Calculated properties

Q: What does r2SCAN+rVV10 give for the Pd_n cluster (n = 5) on silylated α-cristobalite SiO2(101) (OSiMe3 coverage 2.4 nm⁻², OH coverage 2.4 nm⁻²) (lowest form found, unreacted with the surface) (remark: this method missed its lab check; an atom lies within the surface; this method wrongly makes the bulk metal magnetic)?
A: The formation energy per atom with respect to bulk metal is 1.90 eV.

Q: What does PBEsol give for Mg_4/H:Si(100)-(2×1), each dimer atom singly H-capped (lowest form found, unreacted with the surface) (remark: the same calculation in r2SCAN+rVV10 missed its lab check; rests on an intact structure that is metastable against reacting with the surface)?
A: The formation energy per atom with respect to bulk metal is 0.91 eV, the average binding energy per atom of the supported cluster, free-atom reference (positive = bound) is 0.80 eV and the energy required to break up into separate 2- and 2-atom clusters on the surface is 0.58 eV.

Task: estimate the PBEsol result for a 5-atom Ni cluster on bare wurtzite ZnO(10-10) (lowest form found, unreacted with the surface) (remark: the same calculation in r2SCAN+rVV10 missed its lab check).
Answer: formation energy per atom with respect to bulk metal 1.59 eV and average binding energy per atom of the supported cluster, free-atom reference (positive = bound) 3.87 eV

Task: estimate the r2SCAN+rVV10 result for a 5-atom Pd cluster on Ag(111) (lowest form found, unreacted with the surface) (remark: this method missed its lab check; rests on an intact structure that is metastable against reacting with the surface; this method wrongly makes the bulk metal magnetic).
Answer: formation energy per atom with respect to bulk metal 0.83 eV